| Crystal | System | Method | Remark | Result |
|---|---|---|---|---|
| elementary step N<sub>2</sub>O* → N<sub>2</sub>* + O* on Ru(0001) precovered with 1.9 cyclopentadienyl groups per nm² | in-plane cell area 1.59 nm² | rev-vdW-DF2 | not checked against measurements | ΔE<sub>rxn</sub> (species adsorbed separately) -2.63 eV |
| fluorine-passivated wurtzite ZnO(10-10) with 11.9 fluorine atoms per nm² | ligand transfer F* + SiHCl3 → Cl* + SiHFCl2, which hands Cl to a top Zn atom (originally bonded to 4 F and 1 O), surface area of 1.34 nm² per cell | RPBE//r²SCAN+rVV10 | not checked against measurements; the ligand ends on another atom; the surface is metastable, as it has a lower form | ΔE (separated reactants → separated products) -0.80 eV |
| the reaction Ni(CH2CHCH2)(Cp)* → Ni(CH2CHCH)(Cp)* + H* on Ni/Si-terminated NiSi(010) (axes b < a < c) | - | rev-vdW-DF2 | this method puts whole depositions too far uphill; an adsorbate's ring lies on the surface, and has nearly left its metal | ΔE<sub>rxn</sub> (species adsorbed separately) -0.61 eV |
| bare α-quartz SiO2(0001), closed by siloxane bridges | reaction H2S → SH* + H* (dissociative adsorption), 1.44 nm² cell | rev-vdW-DF2//r²SCAN+rVV10 | not checked against measurements | ΔE from isolated reactants to the product in its lowest-energy configuration found -0.20 eV |
| H-transfer step from adsorbed CHCHCHCHCCH<sub>2</sub>C to the Ir(100) surface, CHCHCHCHCCH<sub>2</sub>C* → CHCCHCHCCH<sub>2</sub>C* + H* | - | optB88-vdW//rev-vdW-DF2 | not checked against measurements | ΔE<sub>rxn</sub> (species adsorbed separately) -0.69 eV |
| a-HfSiO<sub>4</sub> | reaction Hf-O + HBr → Hf-Br + H-O of one molecule with one Hf-O bond, attack on Hf bonded to 6 O, cleaving one typical 2.17 Å bond to O that links 3 Hf, at 104° and 121° to that bond | rev-vdW-DF2 on r²SCAN+rVV10 geometries | the same calculation in r2SCAN+rVV10 missed its lab check on reaction energies; a learned potential made the glass; other bonds change too; the search is unsure in glasses with a metal; the molecule falls apart with no barrier | overall reaction energy from the free gas molecule and guest-free glass to the product (negative if downhill) 0.68 eV |
| Si(100) 2×1 with both atoms of every dimer bearing one Br | etch step (*Si)2SiBr2 + HBr(g) → (*Si)SiBr3 + *SiH (HBr breaking the Si-Si back bond; once the site has reacted with 1 Br2), surface area of 1.18 nm² per cell | ωB97M-V//r²SCAN+rVV10 | not checked against measurements; includes the strain of a crowded layer; one ligand starts as a bridge to another atom; other bonds change too | reaction energy ΔE<sub>r</sub> from the isolated reactants to the product 0.16 eV; energy change of reaction from isolated reactants to product, best site found -0.70 eV |
| F/NH-terminated a-Si<sub>3</sub>N<sub>4</sub> (4.3 F/nm², 4.3 NH/nm²) | etch step (*N)2(*NH)SiF + CHF3(g) → (*N)2SiF2 + *NH(CHF2) (CHF3 breaking the Si-N back bond (to *NH)), at the silicon atom that originally has one 1.59 Å Si-F bond and 1.69, 1.80 and 1.84 Å Si-N bonds, losing the 1.69 Å bond, 1.16 nm² per cell | r²SCAN+rVV10 | not checked against measurements; its edge-sharing tetrahedra may be unusually reactive; one patch of a glass that a learned potential made; one site of one small amorphous model; other bonds change too; the surface is metastable, as it has a lower form | energy of the product state with respect to the non-interacting reactants -2.84 eV |
| the reaction AlH2(N(CH3)3)* → AlH(N(CH3)3)* + H* on Al-terminated NiAl(100) | - | r²SCAN+rVV10//rev-vdW-DF2 | this method puts whole depositions too far uphill | ΔE<sub>rxn</sub> (species adsorbed separately) -0.18 eV |
| reaction N2H4* → 2 NH2* on Rh(211) precovered with 1.7 (MeCp) per nm² | in-plane cell area 1.78 nm² | RPBE//rev-vdW-DF2 | not checked against measurements; the layer has a lower arrangement that the search missed | ΔE<sub>rxn</sub> (species adsorbed separately) -2.23 eV |
| a-GeS<sub>2</sub> | reaction Ge-S + HCl → Ge-Cl + H-S of one molecule with one Ge-S bond, one site picked for a low-lying product, d(Ge–S) = 2.14 Å, ∠Ge–S–Ge = 104°, attacked Ge bound to 3 S, leaving S to 2 Ge | PBE0-D3(BJ) on r²SCAN+rVV10 geometries | the same calculation in r2SCAN+rVV10 missed its lab check on reaction energies; a learned potential made the glass; the molecule splits at another bond first; the attacked bond doesn't fully break | overall reaction energy from the free gas molecule and guest-free glass to the product (negative if downhill) -0.89 eV |
| surface reaction MoO<sub>2</sub>Br<sub>2</sub>* + H* → MoO<sub>2</sub>Br* + HBr* on an Mo/Si-terminated tetragonal MoSi<sub>2</sub>(110) slab | - | optB88-vdW//rev-vdW-DF2 | this method puts whole depositions too far uphill | ΔE<sub>rxn</sub> (species adsorbed separately) 1.36 eV |